[PBEsol+SOC] BaMn2Ge2 (space group I4/mmm), (100) surface, 4.0 Å film: net moment = 1.28 μB/atom
[PBEsol] hexagonal FePt₅ (space group P-62m), (10-10)-oriented surface, t_film = 8.2 Å: net moment = 0.78 μB/atom
[r2SCAN] monoclinic BaSrCrO₄ (space group P2₁/m), (010)-oriented surface, t_film = 11.5 Å: net moment = 0.29 μB/atom
[TM] rhombohedral NiPSe₃ (space group R-3) (remark: not the ground state): net moment = 0.40 μB/atom
[r2SCAN] Mg6MnGa2 (space group P-62m), (10-10) surface, 13.9 Å film (remark: not the ground state): net moment = 0.43 μB/atom
[PBEsol] CoNiCu3, (11-20) film, about 7 Å thick, with Ir for the outermost Co: net moment = 0.31 μB/atom
[LDA] tetragonal VCrRu₂ (space group P4/mmm): net moment = 0.58 μB/atom
[r2SCAN] Heusler TiCo₂Al, (110)-oriented surface, t_film = 6.1 Å: net moment = 0.38 μB/atom
[PBEsol+SOC] tetragonal PuOs₂Si₂ (space group I4/mmm), (100)-oriented surface, t_film = 4.1 Å (remark: doubtful): net moment = 0.77 μB/atom
[HSEsol] monoclinic Mn₃Fe₉Co₂Ni (space group Cm): net moment = 2.67 μB/atom
[PBEsol] tetragonal FeIrPt₆ (space group I4/mmm), (100)-oriented surface, t_film = 9.6 Å: net moment = 0.55 μB/atom
[HSE12s] VSe5 (space group Cmcm), sheet, 2 layers: net moment = 0.17 μB/atom